Formula, Space group, Case, Functional, Remark, Isotropic ²⁹Si hyperfine coupling a [MHz], Axial ²⁹Si hyperfine coupling b (A∥ = a + 2b) [MHz]
4H-silicon carbide, P6₃mc, "vanadium substituting for silicon, 4H polytype, charge 0, spin 1/2, on the quasi-cubic site of Si, about Cs symmetry, nucleus: Si with 4 C at 1.87 to 1.89 Å, 3.09 Å from the atom with the most spin, mean of 2 alike, the higher in isotropic coupling's size of 2 such", r2SCAN on HSE06 geometries, the isotropic part lacks core polarization, -28.3, -1.56